Calculated properties

Compound	Space group	Functional	Result
Y2Zn2TaN5	R-3m	r2SCAN	heat of formation -0.9 eV/atom
Ba5CuC2O2	Pm	r2SCAN+rVV10	density 4.67 g/cm^3; energy relative to the most stable decomposition products 56 meV/atom; crystal binding energy relative to isolated atoms 4.77 eV/atom; total density of states (TDOS) at E$_F$ 0.20 per eV per atom
tetragonal B2 Mg2 Ni1 Rh5(310)	P4/mbm, no. 127	r2SCAN	E$_{surf}$ 2.1 J/m^2
monoclinic Si6 Sn1	P2$_1$/m, no. 11	r2SCAN	density 3.14 g/cm^3; energy relative to the most stable decomposition products 42 meV/atom; crystal binding energy relative to isolated atoms 4.42 eV/atom; total density of states (TDOS) at E$_F$ 0.06 per eV per atom